Simulation summary

Crystal	Symmetry	Case	Functional	Remark	Result
CoSi₂(111) (bare, Si-Co-Si termination)	-	Mo atom (bonded to O and 4 Cl, and to Si and Co of the surface) of intact adsorbed MoOCl4, adsorption density 0.91 nm⁻²	r2SCAN ΔSCF on r2SCAN+rVV10 geometries	its lab check passed, but had no case like this; partly dissociated, with a bond stretched by over 18%; its calibration, in a metal, may not carry over; at best metastable, as a reacted form is lower; about the mean of a spin-split line; less sure for a transition metal in a compound	Mo 3d5/2 core-level binding energy relative to EF (calibrated against one experimental peak) 228.46 eV
YMg2Cu9	P63/mmc	r2SCAN structure	r2SCAN + SOC + Boltzmann transport with a constant relaxation time	the same calculation in r2SCAN missed its lab check on Hall coefficients for a constant mean free path; so anisotropic that a polycrystal's value can lie far from the mean	ordinary Hall coefficient R0 at 295 K in a weak field parallel to a (negative for electron-like carriers) 2.62 ×10⁻¹⁰ m³/C; initial slope dρ_H/dB of the ordinary Hall resistivity at 295 K for B ∥ c (negative if electron-like) -1.67 ×10⁻¹⁰ m³/C; direction-averaged initial slope dρ_H/dB of the ordinary Hall resistivity at 295 K (negative if electron-like) 1.19 ×10⁻¹⁰ m³/C
hafnium silicate (HfSiO₄)	I4₁/amd	Ti–N defect pair (Ti(Hf)–N(O)), charge 0, spin 1/2, about Cs symmetry, nucleus: Ti with 7 O at 2.01 to 2.27 Å and 1 N at 2.06 Å, part of the defect, 2.06 Å from the atom with the most spin	PBEsol on HSE06 geometries	-	atomic spin population (Voronoi partitioning) -0.016 electrons
OH-terminated α-cristobalite SiO₂(101) with 4.9 OH nm⁻² as single silanols	-	reaction Ta-O-H* + SiH(NMe2)3 → Ta-O-SiH(NMe2)2* + HNMe2 (next cycle's ligand exchange; following O-H* + TaCl5 → O-TaCl4* + HCl and then O-TaCl4* + H2O → O-TaCl3(OH)* + HCl and then O-TaCl3(OH)* + H2O → O-TaCl2(OH)2* + HCl and then O-TaCl2(OH)2* + H2O → O-TaCl(OH)3* + HCl and then O-TaCl(OH)3* + H2O → O-Ta(OH)4* + HCl; the grafted Ta is bonded to one O and one OH of the surface), lateral cell size 1.63 nm²	r2SCAN+rVV10	-	ZPE correction to E_ads (before reaction) 0.03 eV; ΔE_ZPE of reaction, separated products minus separated reactants 0.03 eV
amorphous mixed oxide of indium, gallium and zinc in the atomic proportions 1:2:1	-	O atom (neighbours Ga at 1.85 Å (which has 5 O), Ga at 1.87 Å (5 O), In at 2.11 Å (6 O)), defect-free quenched configuration #7, spectral broadening 1 eV, measured ZnO peak used as the energy calibration standard	r2SCAN with a full core hole	not checked against measurements; a learned potential made the glass	O K-edge absorption cross section at the 1st of 3 peaks 0.98 Mb; O K-edge absorption cross section at the 2nd of 3 peaks 0.95 Mb; O K-edge absorption cross section at the 3rd of 3 peaks 0.70 Mb
an N vacancy with added S near the interface of Al2O3 on GaN(0001)	-	1.5 Å into the GaN from interface 1, the Ga face, (0001), of GaN against Al2O3	TASK	one site in one model; shallow levels aren't counted	equilibrium defect charge state across the full band gap of GaN 1 e
clean Al(111) surface after addition of 29.0 H/nm²	-	recoil ejection of Al from the surface, kick along the outward normal to the Al atom, which has 6 Al-H and 1 Al-Al bonds to the surface and lies 1.93 Å below the highest atom, 0.83 nm² cell at 0 K	DFT (r2SCAN)	-	⟨d(Al-H)⟩ to the surface before the kick 1.75 angstrom; length of its Al-Al bond to the surface (before the kick) 2.63 Å; QTAIM charge of the kicked Al atom prior to the kick 2.27 e; pre-recoil average Bader net charge of the aluminum atoms bonded to it 1.61 e; pre-recoil average Bader net charge of the hydrogen atoms bonded to it -0.78 e
w-aluminum nitride	-	Co incorporated on the Al sublattice, charge -2, spin 1, about C1 symmetry, nucleus: Co with 4 N at 2.06 to 2.14 Å, part of the defect and with the most spin	hybrid DFT (HSE06)	transition-metal guests' couplings missed their lab check; the orbital term is left out, and may be large	A_iso(⁵⁹Co) -131 MHz; ⁵⁹Co anisotropic HFCC T (A∥ = a_iso + 2T) -13.3 MHz